With HISS, we obtain for NaTaN2 (110) [I-42d, no. 122] (d_slab = 7.5 Å) a calculated smallest direct gap of 2.568 eV.
With DFT (LDA), we obtain for NbPtGe (11-20) [P-6m2, no. 187] (d_slab = 6.5 Å) (remark: doubtful: it includes the strain energy of another functional's geometry) a surface energy of 1.93 J/m².
With DFT-HSE06, we obtain for BeCdSSe (11-20) [P3m1, no. 156] (d_slab = 13.3 Å) a calculated smallest direct gap of 2.454 eV.
With EAM (force field), we obtain for Co3PtPd [R3m, no. 160] an elastic constant C44 of 56.11 GPa, a Poisson's ratio (Hill average) of 0.356, a longitudinal speed of sound in a polycrystal of 4.718 km/s, a transverse speed of sound in a polycrystal of 2.233 km/s and an elastic Debye temperature of 320.4 K.
Calculations on EuOF (0001) [R-3m, no. 166] (d_slab = 6.4 Å) with BEEF-vdW yield a magnetic moment of 2.00 μB per atom.
With DFT-r2SCAN, we obtain for LiAuS2 (110) [C2/m, no. 12] (d_slab = 12.6 Å) a surface energy of 0.92 J/m².
Calculations on Al_Ru in Sr2TiRuO6 [Fm-3m, no. 225] (site fraction 1/4) with DFT-PBEsol yield a substitution energy of -5.09 eV.
Calculations on SrAl (10-10) [P63/mmc, no. 194] (d_slab = 3.9 Å) with DFT-PBEsol yield a calculated band gap of 0.00 eV.
With r²SCAN+rVV10, we obtain for SrPS4 [P-1, no. 2] (remark: doubtful) an electron effective mass of 2.07 electron masses.
Calculations on v_Ni⁰ in BaFeNiP2 [C2, no. 5] (supercell of 30 atoms) with DFT-r2SCAN yield a density of states within about 0.4 eV of the Fermi level of 0.508 states/eV per atom, a net spin moment of the cell of 0.043 μB and a largest spin moment on one atom of 2.443 μB.
With DFT-PBEsol, we obtain for MoPt2 [Cmmm, no. 65] a density of states within about 0.4 eV of the Fermi level of 0.816 states/eV per atom.
With DFT-PBEsol, we obtain for Mg2CdZnSe4 [P3m1, no. 156] a bulk modulus of 52 GPa.
Calculations on Au_Pd in SrPdIn4 [P21/m, no. 11] (site fraction 1/4) with HSE12 yield a density of states within about 0.4 eV of the Fermi level of 0.294 states/eV per atom.
With DFT-HSE06, we obtain for Au_Sn⁰ in Zr6AuSn2 [P31m, no. 157] (27-atom supercell, referenced to the pure elements) (remark: doubtful: it includes the strain energy of another functional's geometry) a formation energy of 1.27 eV.
With DFT-HSE06, we obtain for Cd_Mo in cubic perovskite BaMoO3 (site fraction 1/8) (remark: doubtful) a substitution energy of 1.61 eV.
Calculations on Mg4IrRhGe2 (11-20) [P-6m2, no. 187] (d_slab = 8.5 Å) with DFT-PBEsol yield a work function of 4.17 eV.
With optPBE-vdW, we obtain for the (10-10) surface of MgIr2 [P63/mmc] (4.5 Å film) a calculated band gap of 0.00 eV.
Calculations on NbNi4 (001) [Imma, no. 74] (d_slab = 18.3 Å) with DFT-r2SCAN yield a mean distance to the nearest neighbour of 2.422 Å, a distance between the film's outermost nuclei of 17.02 Å and a shortest distance between two atoms of 2.336 Å.
With DFT-r2SCAN, we obtain for Sc2MoGa5 (100) [I4mm, no. 107] (d_slab = 9.2 Å) a mean distance to the nearest neighbour of 2.619 Å, a distance between the film's outermost nuclei of 8.594 Å and a shortest distance between two atoms of 2.482 Å.
Calculations on CdZn2Te3 (010) [Imm2, no. 44] (d_slab = 19.7 Å) with r²SCAN+D4 yield an ionization energy of 5.42 eV.
Calculations on Sb_Te (next to 5 Pb and 1 Sn) in Pb3Sn2HgTe6 [Pm, no. 6] (site fraction 1/12) with DFT-HSE06 (remark: doubtful: it includes the strain energy of another functional's geometry) yield a substitution energy of 1.22 eV.
Calculations on TaNbRu3 [Cmcm] with vdW-DF-cx (remark: doubtful: it includes the strain energy of another functional's geometry) yield an energy of mixing from Ta2Ru3 and Nb2Ru3 in the I4/mmm structure of 0.948 meV/atom.
Calculations on Hf_Zr (8-fold site) in Zr5Si3N [P63/mcm, no. 193] (site fraction 1/20) with DFT-PBEsol yield a substitution energy of 0.08 eV.
Calculations on Cd_Ga (10-fold site) in ScPdGa4 [P21/m, no. 11] (site fraction 1/16) with OFR2 (remark: doubtful: it includes the strain energy of another functional's geometry) yield a substitution energy of 0.53 eV.
Calculations on Co5Cu2Al7 [P4/mmm, no. 123] with DFT-PBEsol yield a density of states within about 0.4 eV of the Fermi level of 0.421 states/eV per atom, a shear modulus (Hill average) of 102.7 GPa, a Young's modulus (Hill average) of 257.0 GPa, an elastic constant C11 of 282.4 GPa, an elastic constant C12 of 119.4 GPa and an elastic constant C13 of 128.5 GPa.
Calculations on Pt_Zn in ZnWO4 [P2/c, no. 13] (site fraction 1/4) with DFT-PBEsol yield a substitution energy of 4.24 eV.
With PBEsol+SOC, we obtain for the (100) surface of UAsTe [P4/nmm] (8.1 Å film) a density of states within about 0.2 eV of the Fermi level of 2.009 states/eV per atom, a largest spin moment on one atom of 1.741 μB and a largest orbital moment on one atom, in size of 2.696 μB.
Calculations on a neutral C interstitial in HfAs [R3m] (28-atom cell) with HISS yield a density of states within about 0.4 eV of the Fermi level of 0.190 states/eV per atom.
Calculations on a film with its surfaces parallel to the (11-20) planes of Co2NiSi3 (roughly 8 Å in thickness, corresponding to a {110} face of the cubic parent) with HSE03+SOC yield a work function of 4.95 eV.
Calculations on Sb4SeTe5 (100) [Imm2, no. 44] (d_slab = 6.5 Å) with r²SCAN+D4 (remark: doubtful: it includes the strain energy of another functional's geometry) yield a surface energy of 0.29 J/m².
With PET-OMat-S (machine-learned potential), we obtain for WMo9 [P4/mmm, no. 123] a volume of 15.8 Å³ per atom.
With DFT-HSE06, we obtain for the (110) surface of Heusler ScPd2Al [Fm-3m] (8.9 Å film) a work function of 3.99 eV.